Simulation summary

transition state for conversion of PtF₆ and H₂O₂ into Pt(OOH)F₅ and HF by homogeneous vapor-phase protonolysis, triplet PES
functional: ωB97X-D3(BJ)
bond-breaking Pt···F distance: 2.45 Å
breaking-bond Pt-F MBO: 0.19
bond-breaking H···O distance: 3.38 Å
breaking-bond H-O MBO: 0.00
length of the developing platinum–oxygen bond: 2.77 Å
forming-bond Pt-O Mayer BO: 0.11

adsorbed Mo monomer on Au(111) stretched biaxially by 1.5%
functional: r2SCAN+rVV10
energy change for site exchange with a surface atom: -1.168 eV

amorphous multicomponent oxide with In, Ga and Zn cations in a mole ratio of 2:3:1, O atom (bonded to 1 In, 1 Ga and 2 Zn at 1.89 to 2.38 Å), quenched sample no. 5, free of defects
functional: r2SCAN with semicore states
remark: such values missed their lab check; a learned potential made the glass
electric quadrupole coupling constant C_Q of the O-17 nucleus: 2.57 MHz

interstitial Ni in amorphous MgSiO₃, average of the lowest-energy sites of the cells
functional: PBEsol on r2SCAN geometries
remark: not checked against measurements; a learned potential made the glass; charge or spin leaves the guest in some cells; an electronic state is unsure; this method may prefer other sites; inside a band
(3+/2+) level relative to the valence band maximum: -0.84 eV

shorted parallel-plate capacitor made of (0001)-oriented WZ Al₀.₇₅Y₀.₂₅N and (111)-oriented, tantalum-terminated TaC electrodes, monodomain ordered-alloy ferroelectric (zigzag minority-cation chains) 8 cation layers thick, B1 TaC constrained to its in-plane lattice, abrupt interfaces
functional: r2SCAN+rVV10
remark: not checked against measurements
mean out-of-plane polar cation–anion displacement δz in the bulk crystal: 0.57 Å

orthorhombic Si₂CN₄ (Aea2), Re_C defect
functional: r2SCAN with HSE06 band edges
remark: spin-orbit coupling matters here, and is left out; less sure for a partly filled d or f shell; the host's gap may be too narrow
(2+/+) level relative to the valence band maximum: 0.85 eV
(2+/+) level's depth below the conduction band minimum: 4.92 eV
(+/0) level relative to the valence band maximum: 2.23 eV
(+/0) level's depth below the conduction band minimum: 3.55 eV
(0/−) level relative to the valence band maximum: 2.66 eV
(0/−) level's depth below the conduction band minimum: 3.11 eV

interstitial C near the SiO₂/4H-SiC interfaces on both polar faces (model 3), interface 2 between 4H-SiC (C face, (0001̄)) and amorphous SiO₂, 5.0 Å into the SiO₂, bonded to 1 O + 1 Si at charge +2, to 1 O + 2 Si at charge -2
functional: HSE
remark: one site in one model; includes a wider rearrangement of the stack; not converged with the cell's size; this method missed its lab check
effective correlation energy U (negative for negative-U behavior), charge state +1: -0.29 eV

aqueous conversion of [Ni(CH2N5)2(OH)(H2O)3]⁻ (octahedral, triplet, ligand bound by 2 ring N) to [Ni(CH2N5)2(OH)(H2O)]⁻ (square planar, singlet, ligand bound by 2 ring N), balanced by liquid water; ligand, in any protonation state: 5-aminotetrazolate
functional: PBE0-D3(BJ)/SMD//B3LYP-D4 with no outer waters
remark: not checked against measurements; a species may have a lower form
standard Gibbs free energy change at 25 °C: 32.3 kJ mol⁻¹

gaseous P(iPr)3⁺, doublet, cation of: triisopropylphosphine
functional: ωB97X-D3(BJ)
E_ZPE: 7.797 eV

amorphous multicomponent oxide with In, Ga and Zn cations in a mole ratio of 2:1:2, O atom (bonded to 3 In; 3.47 Å from the defect) at interstitial H (charge +1; as a hydroxyl; nearest metals Zn at 2.5 Å, Zn at 2.6 Å, In at 2.8 Å, In at 2.8 Å and In at 3.2 Å)
functional: r²SCAN
remark: not checked against measurements; a learned potential made the glass; includes a lasting rearrangement of the glass; without the cell's charged background, about 0.2 eV higher per unit of positive charge; with the core hole its sign may differ
O 1s BE shift (initial state only) vs. mean O BE of the defect-free film: -0.04 eV
ΔEB(O 1s, initial state) with respect to the same site in the defect-free cell: 0.17 eV

clean m-HfO₂(1̄11), N atom (bonded to 2 C and Sn; one of 2 alike) of intact adsorbed Sn(NMe2)4, surface concentration Γ = 0.76 nm⁻²
functional: PBEsol ΔSCF on r2SCAN+rVV10 geometries
remark: its lab check passed, but had no case like this
N 1s core-level binding energy (CLBE, from the surface's pre-adsorption vacuum level, aligned to one measured peak): 402.61 eV

a Ga vacancy near the interface of HfO2 on GaAs(110), 7.1 Å into the GaAs from interface 2, the lower (110) face of GaAs against HfO2, at a site bonded to 4 As
functional: HSE
remark: one site in one model; the defect moves or rebonds away from this site; this method missed its lab check; includes rebonding
offset ΔQ of the potential energy minima in the configuration coordinate diagram, +3/+1: 30.3 amu^½ Å

Rh(acac)(cod) adsorbed on Rh(211) precovered with 11.2 B per nm², 1.78 nm² cell, acac: acetylacetonate, cod: 1,5-cyclooctadiene
functional: rev-vdW-DF2
remark: the surface itself rearranges
shortest bond from adsorbate Rh to surface Rh: 2.98 Å
closest C(ads)–Rh(surf) contact: 2.11 Å
closest O(ads)–B(surf) contact: 1.43 Å
closest O(ads)–Rh(surf) contact: 2.30 Å
length of the longest C-C bond within the adsorbed species: 1.54 Å
max. Rh-O bond length (adsorbate): 2.18 Å

reaction Rh(Cp)* → Rh(cyclo[CCHCHCHCH])* + H* on Si-terminated MnP-type RhSi(011) (axes b < a < c) precovered with 15.2 Si per nm², simulation cell of 1.58 nm² in the surface plane
functional: RPBE//rev-vdW-DF2
remark: the surface itself rearranges; it binds differently on the clean surface
transition-state destabilisation relative to the clean surface, both energies referenced to the gas (positive = less stable): -0.45 eV

Zn and Ge co-doped wurtzite GaN (12.5% and 12.5% of cation sites, respectively), zero external stress, single Ga₃₆Zn₆Ge₆N₄₈ SQS cell, concerted ferroelectric switching via layered hexagonal geometry
functional: r2SCAN+rVV10
remark: this method missed its lab check; real films switch at far lower fields
intrinsic coercive field from the maximum slope of the switching path, forward: 39.8 MV/cm
intrinsic coercive field from the maximum slope of the switching path, backward: 39.4 MV/cm

the reaction Al(Me-amd)Cl2* → AlCl2* + Me-amd* on Al/Cu-terminated θ-CuAl2(101), Me-amd: N,N'-dimethylacetamidinate
functional: harmonic transition-state theory on optB88-vdW//rev-vdW-DF2
remark: the same calculation in rev-vdW-DF2 missed its lab check on barriers; a lower minimum than the products' lies just after the saddle
log10 of the reverse rate coefficient in s⁻¹ per surface site at 300 °C, for unit coverages of the reacting species: 13.1

the reaction CH3OH* → CH2OH* + H* on Ir(111) precovered with 7.8 Cl per nm², 1.03 nm² cell
functional: r2SCAN+rVV10//rev-vdW-DF2
remark: the same calculation in rev-vdW-DF2 missed its lab check on clean surfaces' barriers; the barrier may be too high, as the path starts above the reactants' lowest state; the layer rearranges into a higher form than its reference, and a lower one may exist; the search may have missed a lower arrangement of the layer
energy of the activated complex relative to the reactant in the gas phase: 0.35 eV
transition-state destabilisation relative to the clean surface, both energies referenced to the gas (positive = less stable): 0.50 eV

interstitial O near the interface of HfO2 on Ge(001), 5.9 Å into the amorphous HfO2 from interface 1, the upper (001) face of Ge against HfO2, bonded to 3 Hf + 1 O at charge 0, bonded to 3 Hf at charge -2, Fermi level at the VBM of Ge, against O2 molecules
functional: HSE
remark: one site in one model; includes a wider rearrangement of the stack; the defect moves or rebonds away from this site; its depth differs with its charge; not checked against measurements
formation energy (q = -2): 0.72 eV

the first transition state in the aqueous oxidation of the Si-Si bond of SiH(NH2)2-SiH3 (a cluster model of silicon-rich nitride) by peracetic acid, 3 further explicit waters, etchant at 1 mol/L, multistep oxidation; at this point: Si-O forms
functional: B3LYP-D4/C-PCM
Si–Si distance to the leaving group: 2.347 Å
absolute value of the imaginary frequency: 85 1/cm
r(Si–O, forming): 2.356 Å
entering group–reaction centre–leaving group angle: 84 deg

bare θ-TaN(0001), ending in Ta, C atom (in C6MoO6; bonded to O and Mo; one of 2 alike) of reacted Mo(CO)6 (split into C5MoO5 (on Ta) and CO (on Ta)), surface concentration Γ = 1.12 nm⁻²
functional: r2SCAN ΔSCF on r2SCAN+rVV10 geometries
remark: not checked against measurements; the surface is metastable, as it has a lower form; other products may be lower
C 1s core-level shift (work function of the adsorbate-free surface added) with respect to C bound to O and Mo in gaseous molybdenum hexacarbonyl: -2.63 eV
initial-state part of the C 1s shift (relative to C bonded to O and Mo in gaseous hexacarbonylmolybdenum, after adding the adsorbate-free surface's work function): 0.22 eV
final-state (screening) part of the C 1s shift (relative to C bonded to O and Mo in gaseous hexacarbonylmolybdenum, after adding the adsorbate-free surface's work function): -2.85 eV

4H-SiC (P6₃mc), C_Si-B_Si pair, lowest-energy configuration for each charge state
functional: HSE
remark: not checked against measurements
Ω_rel at q = 0: -13.5 Å^3
rate of change of formation energy with (001) in-plane biaxial tensile strain at charge 0: 319 meV/%
strain derivative of the defect formation energy for uniaxial stress along [100] (tensile strain positive), charge state 0, minimum over defect orientations: 76 meV/%
rate of change of the formation energy with uniaxial-stress tensile strain along [100], q = 0, highest value over orientations: 181 meV/%

InF₃(011̄2) slab, ligand transfer F* + AlCl(CH3)2 → CH3* + AlFCl(CH3), which hands CH3 to a top In atom (originally bonded to 6 F; already with 1 CH3 in place of as many F), lateral cell area of 1.17 nm²
functional: ωB97M-V//r2SCAN+rVV10
remark: r2SCAN+rVV10 missed its lab check on barriers; a higher saddle may lie on the way; a lower path may exist; other bonds change too; the barrier may be largely the molecule's release from another site
reverse activation energy from the adsorbed products: 2.10 eV
overall activation energy with desorption included, taken as the largest climb from any state to a later one: 2.33 eV

amorphous multicomponent oxide with In, Ga and Zn cations in a mole ratio of 3:1:1, O atom (bonded to 3 In and 1 Ga; 3.95 Å from the defect) at an O vacancy with one H 2.9 Å away (charge -1; as H on metal; the missing O was bonded to 2 In, 1 Ga and 1 Zn; the metals nearest to the vacant site are Ga at 1.4 Å, In at 2.0 Å, In at 2.2 Å, Zn at 2.4 Å and Ga at 3.2 Å)
functional: HSE06 on r2SCAN geometries
remark: such values missed their lab check; a learned potential made the glass; the structure isn't a minimum in HSE06; it may ionize in a larger cell; metals trap two of the electrons, and in HSE06 such forms are almost never as stable as charge +1
electric quadrupole coupling constant C_Q of the O-17 nucleus: -1.76 MHz

I-doped CdTe (F-43m, 9.0×10²⁰ cm⁻³, 6.25% of Te sites substituted), ordered neutral dopants, r2SCAN+rVV10 lattice parameters of the pristine host, spin-orbit coupling neglected
functional: HSE06 on r2SCAN geometries
remark: not checked against measurements
free-electron count per dopant: 1
theoretical band gap Eg of the undoped host: 1.541 eV